Computed values

With HSE, we obtain for orthorhombic rubidium lithium iodide RbLiI2 (space group Cmcm) a shear sound speed (polycrystalline) of 1.157 km s⁻¹ and a θ_D^el of 112.3 K.
Calculations on Zr4AgGa (space group I422) with HISS yield a volume of 21 Å3/atom.
With SevenNet-0 (machine-learned potential), we obtain for Lu2TaBiO8 (space group C2) a softest optical mode frequency at q = 0 (negative if unstable) of 76.76 cm^-1.
Calculations on KLiTe (space group P-6m2) (on the lattice of KLiSe) with r²SCAN yield a theoretical min. direct gap of 2.927 eV.
With vdW-DF-cx, we obtain for NaGeSb (space group P63mc) a volume of 28 Å3/atom.
With r²SCAN, we obtain for rhombohedral SrCaZrPbO6 (space group R3) (-0.8% uniaxial strain along [1-100]) a mean ε_trans of 0.271 %.
Calculations on tetragonal MgInBr2Cl (space group P4/mmm) with LDA yield a formation energy of -1.4 eV/atom.
With GGA-PBEsol, we obtain for YTiAu2Ge2 (space group P3m1) a theoretical bandgap of 0.0 eV.